Calculated properties

Compound & Symmetry & Case & Functional & Remark & Result \\
\hline
α-HgNa & - & structure optimized with r2SCAN, axes chosen so that b > a > c & HSE06 + Boltzmann transport with a constant mean free path & the same calculation in r2SCAN missed its lab check; so anisotropic that a polycrystal's value can lie far from the mean & ordinary low-field Hall coefficient R$_H$ for B ∥ a at 295 K (negative for electrons) -4.62 ×10⁻¹⁰ m³/C; normal Hall coefficient at 295 K (low field along b, negative for n-type conduction) -3.29 ×10⁻¹⁰ m³/C; normal Hall coefficient at 295 K in a weak magnetic field parallel to c (negative for n-type conduction) -4.90 ×10⁻¹⁰ m³/C; direction-averaged ordinary low-field Hall coefficient R$_H$ at 295 K (negative for electrons) -4.27 ×10⁻¹⁰ m³/C \\
Ca$_3$Pd & Pnma & structure optimized with r2SCAN, axes chosen so that b > a > c & r2SCAN with spin–orbit coupling + Boltzmann transport with a constant relaxation time & the same calculation in r2SCAN missed its lab check on Hall coefficients for a constant mean free path; the mean Hall coefficient's sign depends on the scattering that is assumed & ordinary low-field Hall coefficient R$_H$ for B ∥ a at 295 K (negative for electrons) -3.11 ×10⁻¹⁰ m³/C; normal Hall coefficient at 295 K (low field along b, negative for n-type conduction) -2.56 ×10⁻¹⁰ m³/C; normal Hall coefficient at 295 K in a weak magnetic field parallel to c (negative for n-type conduction) 3.84 ×10⁻¹⁰ m³/C; direction-averaged ordinary low-field Hall coefficient R$_H$ at 295 K (negative for electrons) -0.609 ×10⁻¹⁰ m³/C \\
C15 LaNi$_2$ & Fd-3m & cell and coordinates from the r²SCAN meta-GGA & PBEsol + Boltzmann transport with a constant mean free path & the same calculation in r2SCAN missed its lab check & ordinary low-field Hall coefficient R$_H$ at 295 K (negative for electrons) 2.96 ×10⁻¹⁰ m³/C \\
Ga$_{12}$PtY$_4$ & Im-3m & cell and coordinates from the r²SCAN meta-GGA & LAK + Boltzmann transport with a constant mean free path & the same calculation in r2SCAN missed its lab check & ordinary low-field Hall coefficient R$_H$ at 295 K (negative for electrons) 3.16 ×10⁻¹⁰ m³/C \\
D022 NbNi$_3$ & - & cell and coordinates from the r²SCAN meta-GGA & r2SCAN + Boltzmann transport with a constant relaxation time & this method missed its lab check on Hall coefficients for a constant mean free path & ordinary low-field Hall coefficient R$_H$ for B ∥ a at 295 K (negative for electrons) 0.921 ×10⁻¹⁰ m³/C; normal Hall coefficient at 295 K in a weak magnetic field parallel to c (negative for n-type conduction) 3.48 ×10⁻¹⁰ m³/C; direction-averaged ordinary low-field Hall coefficient R$_H$ at 295 K (negative for electrons) 1.77 ×10⁻¹⁰ m³/C \\
Ba$_5$Sn$_3$ & I4/mcm & cell and coordinates from the r²SCAN meta-GGA & LAK + Boltzmann transport with a constant relaxation time & the same calculation in r2SCAN missed its lab check on Hall coefficients for a constant mean free path; its Fermi surface is small, so slight doping could change this greatly; so anisotropic that a polycrystal's value can lie far from the mean & ordinary low-field Hall coefficient R$_H$ for B ∥ a at 295 K (negative for electrons) -101 ×10⁻¹⁰ m³/C; normal Hall coefficient at 295 K in a weak magnetic field parallel to c (negative for n-type conduction) 208 ×10⁻¹⁰ m³/C; direction-averaged ordinary low-field Hall coefficient R$_H$ at 295 K (negative for electrons) 2.03 ×10⁻¹⁰ m³/C \\
Ni$_5$P$_3$Sr & Cmcm & relaxed using the r2SCAN functional, a the shortest axis and b the longest & LAK + Boltzmann transport with a constant relaxation time & the same calculation in r2SCAN missed its lab check on Hall coefficients for a constant mean free path; a component's sign depends on the scattering that is assumed & ordinary low-field Hall coefficient R$_H$ for B ∥ a at 295 K (negative for electrons) 4.60 ×10⁻¹⁰ m³/C; normal Hall coefficient at 295 K (low field along b, negative for n-type conduction) -0.117 ×10⁻¹⁰ m³/C; normal Hall coefficient at 295 K in a weak magnetic field parallel to c (negative for n-type conduction) 3.87 ×10⁻¹⁰ m³/C; direction-averaged ordinary low-field Hall coefficient R$_H$ at 295 K (negative for electrons) 2.78 ×10⁻¹⁰ m³/C \\
HgPPd$_5$ & P4/mmm & cell and coordinates from the r²SCAN meta-GGA & r2SCAN with spin–orbit coupling + Boltzmann transport with a constant relaxation time & the same calculation in r2SCAN missed its lab check on Hall coefficients for a constant mean free path; the mean Hall coefficient's sign depends on the scattering that is assumed & ordinary low-field Hall coefficient R$_H$ for B ∥ a at 295 K (negative for electrons) 0.331 ×10⁻¹⁰ m³/C; normal Hall coefficient at 295 K in a weak magnetic field parallel to c (negative for n-type conduction) -1.83 ×10⁻¹⁰ m³/C; direction-averaged ordinary low-field Hall coefficient R$_H$ at 295 K (negative for electrons) -0.389 ×10⁻¹⁰ m³/C \\
Ge$_2$LaRu$_2$ & I4/mmm & cell and coordinates from the r²SCAN meta-GGA & LAK + Boltzmann transport with a constant relaxation time & the same calculation in r2SCAN missed its lab check on Hall coefficients for a constant mean free path; so anisotropic that a polycrystal's value can lie far from the mean & ordinary low-field Hall coefficient R$_H$ for B ∥ a at 295 K (negative for electrons) 3.77 ×10⁻¹⁰ m³/C; normal Hall coefficient at 295 K in a weak magnetic field parallel to c (negative for n-type conduction) 3.29 ×10⁻¹⁰ m³/C; direction-averaged ordinary low-field Hall coefficient R$_H$ at 295 K (negative for electrons) 3.61 ×10⁻¹⁰ m³/C \\
nickeline (AsNi) & P6$_3$/mmc & cell and coordinates from the r²SCAN meta-GGA & HSE06 + Boltzmann transport with a constant mean free path & the same calculation in r2SCAN missed its lab check; the lattice has imaginary phonons at 295 K in one or more functionals; the mean Hall coefficient's sign depends on the scattering that is assumed & ordinary low-field Hall coefficient R$_H$ for B ∥ a at 295 K (negative for electrons) 0.366 ×10⁻¹⁰ m³/C; normal Hall coefficient at 295 K in a weak magnetic field parallel to c (negative for n-type conduction) -1.13 ×10⁻¹⁰ m³/C; direction-averaged ordinary low-field Hall coefficient R$_H$ at 295 K (negative for electrons) -0.134 ×10⁻¹⁰ m³/C \\
Al$_4$W & Cm & structure optimized with r2SCAN, axes chosen so that b > a > c & HSE06 + Boltzmann transport with a constant relaxation time & the same calculation in r2SCAN missed its lab check on Hall coefficients for a constant mean free path; the mean Hall coefficient's sign depends on the scattering that is assumed; so anisotropic that a polycrystal's value can lie far from the mean & direction-averaged ordinary low-field Hall coefficient R$_H$ at 295 K (negative for electrons) -5.46 ×10⁻¹⁰ m³/C \\
Nb2Se3 & P21/m & r2SCAN structure, axes b < a < c & LAK + Boltzmann transport with a constant mean free path & the same calculation in r2SCAN missed its lab check; a component's sign depends on the scattering that is assumed; so anisotropic that a polycrystal's value can lie far from the mean & direction-averaged ordinary low-field Hall coefficient R$_H$ at 295 K (negative for electrons) 0.916 ×10⁻¹⁰ m³/C \\
CaSn & Cmcm & structure optimized with r2SCAN, axes chosen so that b > a > c & r2SCAN with spin–orbit coupling + Boltzmann transport with a constant relaxation time & the same calculation in r2SCAN missed its lab check on Hall coefficients for a constant mean free path; a component's sign depends on the scattering that is assumed & ordinary low-field Hall coefficient R$_H$ for B ∥ a at 295 K (negative for electrons) -8.29 ×10⁻¹⁰ m³/C; normal Hall coefficient at 295 K (low field along b, negative for n-type conduction) 7.65 ×10⁻¹⁰ m³/C; normal Hall coefficient at 295 K in a weak magnetic field parallel to c (negative for n-type conduction) 0.731 ×10⁻¹⁰ m³/C; direction-averaged ordinary low-field Hall coefficient R$_H$ at 295 K (negative for electrons) 0.032 ×10⁻¹⁰ m³/C \\
MgPd$_2$ & Pnma & r²SCAN geometry, b < a < c setting & HSE06 + Boltzmann transport with a constant mean free path & the same calculation in r2SCAN missed its lab check; so anisotropic that a polycrystal's value can lie far from the mean & ordinary low-field Hall coefficient R$_H$ for B ∥ a at 295 K (negative for electrons) -5.59 ×10⁻¹⁰ m³/C; normal Hall coefficient at 295 K (low field along b, negative for n-type conduction) -1.97 ×10⁻¹⁰ m³/C; normal Hall coefficient at 295 K in a weak magnetic field parallel to c (negative for n-type conduction) -1.36 ×10⁻¹⁰ m³/C; direction-averaged ordinary low-field Hall coefficient R$_H$ at 295 K (negative for electrons) -2.98 ×10⁻¹⁰ m³/C \\
AsCdPd$_5$ & P4/mmm & cell and coordinates from the r²SCAN meta-GGA & PBEsol + Boltzmann transport with a constant mean free path & the same calculation in r2SCAN missed its lab check; a component's sign depends on the scattering that is assumed & ordinary low-field Hall coefficient R$_H$ for B ∥ a at 295 K (negative for electrons) 3.37 ×10⁻¹⁰ m³/C; normal Hall coefficient at 295 K in a weak magnetic field parallel to c (negative for n-type conduction) 0.184 ×10⁻¹⁰ m³/C; direction-averaged ordinary low-field Hall coefficient R$_H$ at 295 K (negative for electrons) 2.31 ×10⁻¹⁰ m³/C \\
full-Heusler GaNi$_2$Zr & - & cell and coordinates from the r²SCAN meta-GGA & PBEsol + Boltzmann transport with a constant mean free path & the same calculation in r2SCAN missed its lab check; the lattice has imaginary phonons at 295 K in one or more functionals; the mean Hall coefficient's sign depends on the scattering that is assumed & ordinary low-field Hall coefficient R$_H$ at 295 K (negative for electrons) -0.085 ×10⁻¹⁰ m³/C \\
FeSi-type AuBe & - & cell and coordinates from the r²SCAN meta-GGA & HSE06 + Boltzmann transport with a constant mean free path & the same calculation in r2SCAN missed its lab check; the mean Hall coefficient's sign depends on the scattering that is assumed & ordinary low-field Hall coefficient R$_H$ at 295 K (negative for electrons) 5.01 ×10⁻¹⁰ m³/C \\
PTi$_2$ & P-62m & cell and coordinates from the r²SCAN meta-GGA & HSE06 + Boltzmann transport with a constant relaxation time & the same calculation in r2SCAN missed its lab check on Hall coefficients for a constant mean free path & ordinary low-field Hall coefficient R$_H$ for B ∥ a at 295 K (negative for electrons) -7.33 ×10⁻¹⁰ m³/C; normal Hall coefficient at 295 K in a weak magnetic field parallel to c (negative for n-type conduction) -1.51 ×10⁻¹⁰ m³/C; direction-averaged ordinary low-field Hall coefficient R$_H$ at 295 K (negative for electrons) -5.39 ×10⁻¹⁰ m³/C \\
CRu$_3$Sc & Pm-3m & cell and coordinates from the r²SCAN meta-GGA & r2SCAN + Boltzmann transport with a constant relaxation time & this method missed its lab check on Hall coefficients for a constant mean free path & ordinary low-field Hall coefficient R$_H$ at 295 K (negative for electrons) 2.01 ×10⁻¹⁰ m³/C \\
Ag$_2$Ge$_2$Sr & I4/mmm & cell and coordinates from the r²SCAN meta-GGA & r2SCAN + Boltzmann transport with a constant relaxation time & this method missed its lab check on Hall coefficients for a constant mean free path; a component's sign depends on the scattering that is assumed & ordinary low-field Hall coefficient R$_H$ for B ∥ a at 295 K (negative for electrons) -0.826 ×10⁻¹⁰ m³/C; normal Hall coefficient at 295 K in a weak magnetic field parallel to c (negative for n-type conduction) -0.758 ×10⁻¹⁰ m³/C; direction-averaged ordinary low-field Hall coefficient R$_H$ at 295 K (negative for electrons) -0.804 ×10⁻¹⁰ m³/C \\
Ru$_3$Sn$_7$ & Im-3m & cell and coordinates from the r²SCAN meta-GGA & LAK + Boltzmann transport with a constant mean free path & the same calculation in r2SCAN missed its lab check & ordinary low-field Hall coefficient R$_H$ at 295 K (negative for electrons) 7.56 ×10⁻¹⁰ m³/C \\
AlMgY & P-62m & cell and coordinates from the r²SCAN meta-GGA & HSE06 + Boltzmann transport with a constant mean free path & the same calculation in r2SCAN missed its lab check; the mean Hall coefficient's sign depends on the scattering that is assumed; so anisotropic that a polycrystal's value can lie far from the mean & ordinary low-field Hall coefficient R$_H$ for B ∥ a at 295 K (negative for electrons) -34.5 ×10⁻¹⁰ m³/C; normal Hall coefficient at 295 K in a weak magnetic field parallel to c (negative for n-type conduction) 24.0 ×10⁻¹⁰ m³/C; direction-averaged ordinary low-field Hall coefficient R$_H$ at 295 K (negative for electrons) -15.0 ×10⁻¹⁰ m³/C \\
Ga$_8$Ir$_3$Lu$_3$ & Immm & relaxed using the r2SCAN functional, a the shortest axis and c the longest & r2SCAN + Boltzmann transport with a constant mean free path & this method missed its lab check; the mean Hall coefficient's sign depends on the scattering that is assumed; the bands' parts of the mean Hall coefficient nearly cancel, so unequal scattering could change even its sign; so anisotropic that a polycrystal's value can lie far from the mean & ordinary low-field Hall coefficient R$_H$ for B ∥ a at 295 K (negative for electrons) -3.07 ×10⁻¹⁰ m³/C; normal Hall coefficient at 295 K (low field along b, negative for n-type conduction) 4.12 ×10⁻¹⁰ m³/C; normal Hall coefficient at 295 K in a weak magnetic field parallel to c (negative for n-type conduction) 1.35 ×10⁻¹⁰ m³/C; direction-averaged ordinary low-field Hall coefficient R$_H$ at 295 K (negative for electrons) 0.798 ×10⁻¹⁰ m³/C \\
C$_2$Cl$_5$La$_4$ & Immm & relaxed using the r2SCAN functional, a the shortest axis and c the longest & PBEsol + Boltzmann transport with a constant relaxation time & the same calculation in r2SCAN missed its lab check on Hall coefficients for a constant mean free path; without dispersion, so weakly bound layers or chains may lie too far apart; a component's sign depends on the scattering that is assumed; may not be converged; so anisotropic that a polycrystal's value can lie far from the mean; numerically unsure, as it hardly conducts in one direction & ordinary low-field Hall coefficient R$_H$ for B ∥ a at 295 K (negative for electrons) -29.5 ×10⁻¹⁰ m³/C; normal Hall coefficient at 295 K (low field along b, negative for n-type conduction) -21.8 ×10⁻¹⁰ m³/C; normal Hall coefficient at 295 K in a weak magnetic field parallel to c (negative for n-type conduction) -20.4 ×10⁻¹⁰ m³/C; direction-averaged ordinary low-field Hall coefficient R$_H$ at 295 K (negative for electrons) -23.9 ×10⁻¹⁰ m³/C \\
Ag$_2$Ba & P6/mmm & cell and coordinates from the r²SCAN meta-GGA & PBEsol + Boltzmann transport with a constant mean free path & the same calculation in r2SCAN missed its lab check & ordinary low-field Hall coefficient R$_H$ for B ∥ a at 295 K (negative for electrons) -7.68 ×10⁻¹⁰ m³/C; normal Hall coefficient at 295 K in a weak magnetic field parallel to c (negative for n-type conduction) -7.17 ×10⁻¹⁰ m³/C; direction-averaged ordinary low-field Hall coefficient R$_H$ at 295 K (negative for electrons) -7.51 ×10⁻¹⁰ m³/C \\
LuPb$_3$ & Pm-3m & cell and coordinates from the r²SCAN meta-GGA & r2SCAN with spin–orbit coupling + Boltzmann transport with a constant mean free path & the same calculation in r2SCAN missed its lab check & ordinary low-field Hall coefficient R$_H$ at 295 K (negative for electrons) 9.14 ×10⁻¹⁰ m³/C \\
AuGaMg & P-62m & cell and coordinates from the r²SCAN meta-GGA & LAK + Boltzmann transport with a constant mean free path & the same calculation in r2SCAN missed its lab check; the mean Hall coefficient's sign depends on the scattering that is assumed & ordinary low-field Hall coefficient R$_H$ for B ∥ a at 295 K (negative for electrons) -0.489 ×10⁻¹⁰ m³/C; normal Hall coefficient at 295 K in a weak magnetic field parallel to c (negative for n-type conduction) 0.772 ×10⁻¹⁰ m³/C; direction-averaged ordinary low-field Hall coefficient R$_H$ at 295 K (negative for electrons) -0.069 ×10⁻¹⁰ m³/C \\
AgSr & Pnma & r2SCAN-relaxed structure, b < c < a & HSE06 + Boltzmann transport with a constant relaxation time & the same calculation in r2SCAN missed its lab check on Hall coefficients for a constant mean free path & ordinary low-field Hall coefficient R$_H$ for B ∥ a at 295 K (negative for electrons) 2.91 ×10⁻¹⁰ m³/C; normal Hall coefficient at 295 K (low field along b, negative for n-type conduction) -2.61 ×10⁻¹⁰ m³/C; normal Hall coefficient at 295 K in a weak magnetic field parallel to c (negative for n-type conduction) 0.993 ×10⁻¹⁰ m³/C; direction-averaged ordinary low-field Hall coefficient R$_H$ at 295 K (negative for electrons) 0.433 ×10⁻¹⁰ m³/C \\
B$_2$Ir$_5$Mg$_2$Ti & P4/mbm & cell and coordinates from the r²SCAN meta-GGA & HSE06 + Boltzmann transport with a constant mean free path & the same calculation in r2SCAN missed its lab check; the mean Hall coefficient's sign depends on the scattering that is assumed; so anisotropic that a polycrystal's value can lie far from the mean & ordinary low-field Hall coefficient R$_H$ for B ∥ a at 295 K (negative for electrons) 6.65 ×10⁻¹⁰ m³/C; normal Hall coefficient at 295 K in a weak magnetic field parallel to c (negative for n-type conduction) -9.78 ×10⁻¹⁰ m³/C; direction-averaged ordinary low-field Hall coefficient R$_H$ at 295 K (negative for electrons) 1.17 ×10⁻¹⁰ m³/C \\
HgPd & P2$_1$3 & cell and coordinates from the r²SCAN meta-GGA & r2SCAN with spin–orbit coupling + Boltzmann transport with a constant mean free path & the same calculation in r2SCAN missed its lab check & ordinary low-field Hall coefficient R$_H$ at 295 K (negative for electrons) -1.57 ×10⁻¹⁰ m³/C \\
BaIn$_2$Ir & Cmcm & relaxed using the r2SCAN functional, a the shortest axis and b the longest & LAK + Boltzmann transport with a constant relaxation time & the same calculation in r2SCAN missed its lab check on Hall coefficients for a constant mean free path; a component's sign depends on the scattering that is assumed; so anisotropic that a polycrystal's value can lie far from the mean & ordinary low-field Hall coefficient R$_H$ for B ∥ a at 295 K (negative for electrons) 1.44 ×10⁻¹⁰ m³/C; normal Hall coefficient at 295 K (low field along b, negative for n-type conduction) 4.69 ×10⁻¹⁰ m³/C; normal Hall coefficient at 295 K in a weak magnetic field parallel to c (negative for n-type conduction) 4.00 ×10⁻¹⁰ m³/C; direction-averaged ordinary low-field Hall coefficient R$_H$ at 295 K (negative for electrons) 3.37 ×10⁻¹⁰ m³/C \\
LaCuSb2 & P4/nmm & r2SCAN structure & LAK + Boltzmann transport with a constant relaxation time & the same calculation in r2SCAN missed its lab check on Hall coefficients for a constant mean free path; without dispersion, so weakly bound layers or chains may lie too far apart; the mean Hall coefficient's sign depends on the scattering that is assumed; so anisotropic that a polycrystal's value can lie far from the mean & ordinary low-field Hall coefficient R$_H$ for B ∥ a at 295 K (negative for electrons) -3.22 ×10⁻¹⁰ m³/C; normal Hall coefficient at 295 K in a weak magnetic field parallel to c (negative for n-type conduction) 1.23 ×10⁻¹⁰ m³/C; direction-averaged ordinary low-field Hall coefficient R$_H$ at 295 K (negative for electrons) -1.74 ×10⁻¹⁰ m³/C \\